VGeSi in P4mm, tetragonal by PBEsol => density 6.271 g/cm^3, average nearest-neighbor distance ⟨dNN⟩ 2.572 angstrom, a-axis length 3.173 angstrom, c-axis length 15.96 angstrom, average distance from the V site to its 10 nearest neighbors 2.611 angstrom